DFT results

| Formula | Space group | System | Theory | Remark | Result | measured |
|---|---|---|---|---|---|---|
| SnNa₄O₄ | P1̄ | neutral V_O (site 3 of 4), periodic cell with 36 atoms | GGA-PBEsol | - | maximum host-atom displacement Δr_max 0.567 angstrom | - |
| ordered Cd₀.₅Zn₀.₅Te | R3m | - | Stillinger-Weber (force field) | - | average volume per atom 31 Å3/atom | - |
| tetrataenite (FeNi) | - | (101) slab, 8.1 Å thick | GGA-PBEsol | - | average nearest-neighbour interatomic distance 2.438 angstrom; vertical distance between the film's topmost and bottommost nuclei 6.054 angstrom; minimum atomic pair distance r_min 2.431 angstrom | - |
| HfO2 | P42/nmc | (100) surface, 3.6 Å film | revPBE | doubtful: it includes the strain energy of another functional's geometry | surface energy γ 0.7 J m⁻² | - |
| MnPSe₃ | R3̄ | freestanding sheet, 2-layer | LDA | not the ground state | magnetic moment per atom 0.9 μB/atom | - |
| CsNaAu2 | P4/mmm | (110) surface, 5.6 Å film | GGA-PBEsol | - | VBM depth below vacuum 3.1 eV | - |
| Pt₂Ir₂GeSi₃ | Pm | - | r²SCAN | - | length of lattice vector a 5.481 angstrom; cell parameter along the b axis 3.583 angstrom; length of lattice vector c 6.110 angstrom; conventional unit-cell parameter β 90.64 ° | - |
| baddeleyite-type TiO₂ | P2₁/c | (001) slab, 10.0 Å thick | GGA-PBE | - | average nearest-neighbour interatomic distance 1.844 angstrom; vertical distance between the film's topmost and bottommost nuclei 9.499 angstrom; minimum atomic pair distance r_min 1.781 angstrom | - |
| SnCu₂Ag | P2₁/m | - | GGA-PBE | - | E_f 0.0 eV atom⁻¹ | - |
| ordered Ga₀.₈₇₅Al₀.₁₂₅As | Pm | neutral V_As (site 5 of 6), supercell size: 32 atoms, reference: pure elements | r2SCAN+D4 | doubtful: it includes the strain energy of another functional's geometry | formation energy 3.8 eV | - |
| VNb₃Se₈ | P3m1 | neutral vanadium-on-Nb antisite defect (site 3 of 3), periodic cell with 36 atoms | GGA-PBEsol | - | average DOS within approximately ±0.4 eV of the Fermi level 0.730 states/eV per atom; net magnetic moment of the simulation cell (spin only) 0.000 μ_B; largest local magnetic moment (spin contribution) 0.000 μ_B | - |
| AgCa | Cmcm | - | LDA | - | average DOS within approximately ±0.2 eV of the Fermi level 0.555 states/eV per atom; ⟨v_F⟩ 5.356 10⁵ m/s | - |
| InTeI | - | freestanding sheet | GGA-PBE | - | VBM depth below vacuum 6.2 eV | - |
| GeSi5 | P3m1 | - | GGA-PBEsol | - | length of lattice vector a 3.875 angstrom; length of lattice vector c 9.481 angstrom; D_calc 2.869 g/cm³; average nearest-neighbour interatomic distance 2.361 angstrom; d_min (non-H atoms only) 2.350 angstrom | - |
| tetragonal ZrO₂ | - | (100) slab, 9.0 Å thick | GGA-PBEsol | - | calculated band-gap energy 3.0 eV | bulk ZrO2 (tetragonal, P42/nmc): band gap 5.8 eV |
| Al₂RhLi | Fm3̄m | neutral V_Rh, supercell size: 32 atoms, reference: pure elements | LAK | doubtful: it includes the strain energy of another functional's geometry | formation energy 3.4 eV | - |
| Hg₂Cd₂S₃Se | P3m1 | (112̄0) slab, 10.7 Å thick | GGA-PBEsol | doubtful: it includes the strain energy of another functional's geometry | surface energy γ 0.4 J m⁻² | - |
| Ag₃Li | P6₃/mmc | Zn_Li, 25% Zn doping, +3% biaxial strain in the (0001) plane | GGA-PBE | doubtful | average DOS within approximately ±0.4 eV of the Fermi level 0.259 states/eV per atom | - |
| clausthalite (PbSe) | - | - | GGA-PBEsol | - | bulk elastic modulus 51 GPa | bulk modulus 54.1 GPa (298 K) |
| ordered PbS₀.₅Te₀.₅ | P3m1 | (112̄0) slab, 4.3 Å thick | GGA-PBEsol | - | VBM depth below vacuum 4.8 eV | - |
| Ga₃NAs₂ | P3m1 | (112̄0) slab, 7.5 Å thick | GGA-PBE | - | electron affinity 4.3 eV | - |
| Ga2AlNP2 | P3m1 | (11-20) surface, 7.3 Å film | PBE+D3(BJ) | - | electron affinity 4.1 eV | - |
| GaScO3 | Cm | - | HSE | - | calculated band-gap energy 4.8 eV | - |
| CoCdC₂O₆ | R3̄ | - | GGA-PBE | - | magnetic moment per atom 0.3 μB/atom | - |